First-principles data

2×1-reconstructed silicon (100) surface with each dimer capped by one NH2 and one H, every NH2 at the same end along the row, reaction N-H* + AlMe3 → N-AlMe2* + CH4 (first ligand exchange), periodic cell with a 1.18 nm² cross section by transition-state theory on RPBE//r2SCAN+rVV10 (remark: r2SCAN+rVV10 missed its lab check on barriers) => log10 of the first-order rate constant in s⁻¹ for barrier crossing from the adsorbed state at 400 °C 6.4
α-cristobalite SiO2(101) with 4.9 Q3 silanols (single Si-OH) per nm², reaction O-H* + Hf(MeCp)2Me(OMe) → O-Hf(MeCp)2Me* + MeOH (first ligand exchange), 1.63 nm² slab cell by transition-state theory on r2SCAN+rVV10 (remark: this method missed its lab check on barriers) => log₁₀ of the first-order rate constant for reaction from the adsorbed state, in s⁻¹, at 100 °C 8.1, log₁₀ of the first-order rate constant for reaction from the adsorbed state, in s⁻¹, at 200 °C 8.9, log₁₀ of the first-order rate constant for reaction from the adsorbed state, in s⁻¹, at 300 °C 9.4, log₁₀ of the first-order rate constant for reaction from the adsorbed state, in s⁻¹, at 400 °C 9.8